With PET-MAD-S 1.6 (machine-learned potential), we obtain for ScWO4 (I41/a) an elastic modulus C11 of 251.2 GPa, an elastic modulus C12 of 164.7 GPa, an elastic modulus C13 of 88.09 GPa, an elastic modulus C33 of 240.9 GPa and an elastic modulus C44 of 16.59 GPa.

Calculations on Mn2SnAl (P4/mmm) with GGA-PBEsol (remark: doubtful: the cell is unstable against strain in DFT) yield an elastic modulus C11 of 64.13 GPa, an elastic modulus C12 of 125.4 GPa, an elastic modulus C13 of 61.12 GPa, an elastic modulus C33 of 250.6 GPa and an elastic modulus C44 of 51.13 GPa.